First-principles data

| compound | symmetry | case | experimental value | method | remark | result |
|---|---|---|---|---|---|---|
| In3 Ir2 Ti3 | No. 189 | Sc-for-Ti substitution, substituted fraction x = 1/9 | - | r²SCAN | - | lattice constant a 7.356 Å; lattice parameter c 3.050 Å; average distance from the dopant site to its 12 nearest neighbors 2.948 Å; change in average atomic volume 1.252 % |
| As2 Na1 O7 Sc1 | No. 5 | neutral vacancy on the O sublattice (site 2 of 4), 33-atom supercell, referenced to the pure elements | - | LDA | doubtful: it includes the strain energy of another functional's geometry | defect formation energy 2.46 eV |
| Ga6 N5 P1 | No. 146 | neutral vacancy on the N sublattice (site 1 of 3), cell size N<sub>atoms</sub> = 24 | - | DD-r²SCANH | - | theoretical gap between the highest occupied and lowest unoccupied levels 0.923 eV; M<sub>tot</sub> per cell 1 μ_B; maximum local spin moment 0.099 μ_B |
| Hf5 Ru4 Zn1 | No. 123 | - | - | r²SCAN+SOC | - | theoretical bandgap energy 0.00 eV |
| CuSn2 | Pnma | - | - | LDA | - | volume 20.4 Å³ per atom |
| Ag1 Ga4 Ge3 Sr2 | No. 21 | As-for-Ge substitution (4-fold site), substituted fraction x = 1/9 | - | SOGGA | - | average DOS within approximately ±0.4 eV of the Fermi level 0.317 states/eV per atom |
| C1 N2 O3 Ti6 | No. 2 | neutral vacancy on the N sublattice, 36-atom supercell, referenced to the pure elements | - | r²SCAN+rVV10 | - | defect formation energy 4.19 eV |
| TaMo | - | (001) film, about 11 Å thick ({110} on the underlying cubic axes), with Nb for the outermost Ta | - | r²SCAN | - | work function φ 4.67 eV |
| Co2 Ni4 Pd3 | No. 12 | (001) surface, 22.0 Å thick layer | - | r²SCAN | - | surface energy σ 2.02 J m-2 |
| Mg1 Ni1 Si1 | No. 62 | (010) surface, 9.9 Å thick layer | - | r²SCAN+rVV10 | - | work function φ 4.46 eV |
| As4 In7 P3 | No. 146 | Sn-for-As substitution (site 2 of 2), substituted fraction x = 1/8 | - | r²SCAN | - | lattice constant a 11.32 Å; lattice parameter c 10.49 Å; average distance from the dopant site to its 4 nearest neighbors 2.745 Å; change in average atomic volume 1.643 % |
| Ba1 Se2 Te1 | No. 15 | (001) surface, 7.2 Å thick layer | - | HSE12 | doubtful: it includes the strain energy of another functional's geometry | surface energy σ 0.14 J m-2 |
| C3 Hf7 N5 Zr1 | No. 156 | O-for-N substitution (site 1 of 5), 5% O doping | - | r²SCAN | - | average DOS within approximately ±0.4 eV of the Fermi level 0.242 states/eV per atom |
| CrB-type LaGa | Cmcm | (100) surface, 4.5 Å film | - | MS-PBEl | doubtful: it includes the strain energy of another functional's geometry | surface energy σ 0.95 J m-2 |
| Al2 O3 | No. 14 | (001) surface, 5.0 Å thick layer | Al2 O3 (phase not stated): mean surface energy 0.905 J/m² (face) | HSE06 | - | surface energy σ 0.88 J m-2 |
| Pb2 S1 Se2 Sn1 | No. 44 | (100) surface, 8.5 Å thick layer | - | HSE06 | - | E<sub>vac</sub> − E<sub>VBM</sub> 4.78 eV |